First-principles data

DFT-r2SCAN predicts that the (11-20) surface of B4PAsSb2 (R3m) (8.7 Å film) has an electron affinity of 4.65 eV.